Simulation summary

Zn0.25Cd0.5Mg0.25Se/MgS0.375Se0.625 grown on InP(001); HSE06 + SOC; electron barrier from the first layer into the second: 0.886 eV; hole barrier from the first layer into the second: 0.789 eV; calculated first layer's gap: 2.011 eV; calculated second layer's gap: 3.686 eV
Sb2Se3 (101) [Pnma]/MgO (100) [Fm-3m] interface; r2SCAN+rVV10 with HSE06 band edges; valence offset (film less substrate): 0.41 eV; conduction offset (film less substrate): -4.95 eV
β-NaFeO2-type LiGaO2 (010) covered by Bi (0001); r2SCAN+rVV10 with HSE06 band edges; electron barrier: 1.68 eV
zircon-type YPO4 (100) covered by Ir (111); r2SCAN+rVV10 (remark: this method failed a lab check: a work of adhesion's change between two substrates); work of separation: 0.85 J/m²; work of adhesion (at most twice the metal's surface energy): 0.85 J/m²; contact angle: 135 degrees
Cu2CdSnTe4 (001) [I-42m]/BN (0001) [P6_3/mmc] interface; r2SCAN+rVV10 with HSE06 band edges; valence offset (film less substrate): 1.96 eV; conduction offset (film less substrate): -3.04 eV
Fm-3m PrH2(110) on Fm-3m DyH2(111); r2SCAN+rVV10; work of separation: 0.84 J/m²; shortest distance across: 2.39 Å; contact potential: -1.12 eV
CsO (010) [Immm]/Ga2O3 (0001) [R-3c] interface; r2SCAN+rVV10 with HSE06 band edges; valence offset (film less substrate): 2.87 eV; conduction offset (film less substrate): 1.47 eV
CoSi/Si (111) contact; r2SCAN with HSE06 band edges; electron barrier: 0.52 eV; hole barrier: 0.60 eV [measured: CoSi on Si: Schottky barrier for electrons = 0.65 eV (n-type), Schottky barrier for holes = 0.38 eV (p-type)]
β-In0.25Ga1.75O3/β-Al0.75In0.25GaO3 on β-Al0.75In0.25GaO3(001); a dielectric-dependent hybrid + SOC; electron barrier from the first layer into the second: 0.597 eV; calculated first layer's gap: 4.863 eV; calculated second layer's gap: 5.496 eV
TaNi2 (112) [I4/mmm] on top of LaBO3 (101) [Pnma]; r2SCAN+rVV10; shortest distance across: 2.00 Å; interface dipole: 1.16 eV
HfO2 (110) [Pca2_1] on top of FeCo (110) [Pm-3m]; r2SCAN+rVV10 (remark: this method missed its lab check); static permittivity of the film along the normal: 20.8
V2AlC (10-10) [P6_3/mmc] on top of SrBi2O4 (100) [C2/m]; r2SCAN+rVV10; shortest distance across: 1.90 Å; interface dipole: 2.09 eV
the interface of Si0.5Ge0.5 on Si(001); r2SCAN meta-GGA (remark: the alloy is an ordered stand-in); valence band offset (Si0.5Ge0.5 less Si): 0.33 eV; conduction band offset (Si0.5Ge0.5 less Si): 0.10 eV
P-4m2 InGaAs2(112) [zincblende (110)] on I-42d CdSnP2(110), fit 2; r2SCAN+rVV10 with HSE06 band edges (remark: not checked against measurements); valence offset (film less substrate): 0.46 eV; conduction offset (film less substrate): -0.18 eV
RhSr on amorphous ZrO2; r2SCAN meta-GGA (remark: a learned potential made the glass); work function of the parted electrode: 2.536 eV; unrelaxed work of separation: 2.322 J/m²
NiSb2/InAlAs2 (110) contact; r2SCAN with HSE06 band edges (remark: this method failed its lab check); electron barrier: 0.59 eV; hole barrier: 0.77 eV
BaSnO3/SrHfO3 grown on BaSnO3(001); a dielectric-dependent hybrid + SOC; hole barrier from the first layer into the second: -0.031 eV; calculated first layer's gap: 3.031 eV; calculated second layer's gap: 6.383 eV
film of Pt (111) [Fm-3m] on LaGaO3 (110) [Pnma]; r2SCAN+rVV10 with HSE06 band edges (remark: this method failed a lab check: a barrier's change between two metals on one substrate); electron barrier: 2.78 eV; hole barrier: 2.72 eV
ThO2 (111) [Fm-3m]/Y2Si2O7 (110) [C2/m] interface; r2SCAN+rVV10 with HSE06 band edges; valence offset (film less substrate): 0.77 eV; conduction offset (film less substrate): 0.19 eV
Nb3Si (100) [P4_2/n] on top of SrO (100) [Fm-3m]; r2SCAN+rVV10 (remark: this method failed a lab check: work of separation); work of separation: 1.73 J/m²
Al2O3 (0001) [R-3c] on top of CdS (111)A [F-43m]; r2SCAN+rVV10; work of separation: 1.05 J/m²; shortest distance across: 2.33 Å; interface dipole: 0.47 eV
HfO2/crystalline Pt3Ti interface; r2SCAN meta-GGA (remark: a learned potential made the glass; this method failed its lab check); effective work function: 4.535 eV
KI (110) [Fm-3m] on top of BaHfN2 (001) [P4/nmm]; r2SCAN+rVV10; work of separation: 0.30 J/m²; shortest distance across: 3.25 Å; interface dipole: 0.34 eV
film of Ta2N (11-2-1) [P-31m] on MnO2 (100) [P4_2/mnm]; r2SCAN+rVV10 with HSE06 band edges (remark: this method failed a lab check: a barrier's change between two metals on one substrate); electron barrier: 0.19 eV; hole barrier: 1.59 eV